At the HSE06@PBE level, ordered Sn<sub>0.5</sub>Si<sub>0.5</sub>O<sub>2</sub> (space group F-43m) shows a theoretical bandgap energy of 4.93 eV.
At the revTPSS level, TlAsGe<sub>2</sub>N<sub>4</sub> (space group I-4) (under 8 GPa pressure) shows a theoretical bandgap energy of 0.00 eV.
According to rev-vdW-DF2, BiSbS<sub>3</sub> (space group Immm) (under 4 GPa pressure) has a theoretical bandgap energy of 0.00 eV.
According to revPBE, CaPbTi2O6 (space group P4/mmm) has a theoretical bandgap energy of 1.84 eV.
At the PBEsol0 level, CdY<sub>2</sub>Se<sub>4</sub> (space group Fd-3m) (under 2 GPa pressure) shows a theoretical bandgap energy of 2.02 eV.
According to PBEsol+U, cubic perovskite lanthanum orthoferrite (under 5 GPa pressure) has a theoretical bandgap energy of 0.00 eV.
According to HSE06, a sheet of ReS4V has a theoretical bandgap energy of 1.65 eV.
At the r2SCAN+D4 level, InCuI<sub>4</sub> (space group P2/m) shows a theoretical bandgap energy of 0.25 eV.